With PBEsol ΔSCF on r²SCAN+rVV10 geometries, we obtain for a C atom (in C2H7HfO3; bonded to 3 H and O; one of 2 alike) of the adsorbed product of the step O-Hf(OMe)3* + H2O → O-Hf(OH)(OMe)2* + MeOH (earlier: Hf(OMe)4 monomer binds at O-H and loses OMe as MeOH) on α-cristobalite SiO$_{2}$(101) with 4.9 Q³ silanols/nm² (surface concentration Γ = 0.61 nm⁻²) (remark: its lab check passed, but had no case like this; the product may have lower forms) a C 1s binding energy (referenced to the vacuum level of the adsorbate-free surface, calibrated to one measured line) of 291.83 eV.